Calculated properties

OH-terminated α-cristobalite SiO2(101) with 4.9 single Si-OH groups per nm², band of the Si-O stretch of OH bonded to Si (mixed with the motion of the slab's own bonds; the higher in wavenumber of 2 such; one mode per cell) at the reacting site after the step O-HfCl3* + H2O2 → O-HfCl2(OOH)* + HCl (earlier: HfCl4 binds at O-H and loses Cl as HCl), cell covering 1.6 square nanometres
functional: r2SCAN+rVV10
remark: the product may have lower forms
mean length of the stretching bonds: 1.613 Å
Cartesian force constant between the bond's two atoms (along the bond): 29.4 eV/Å²
share of the named motion in the band: 74 %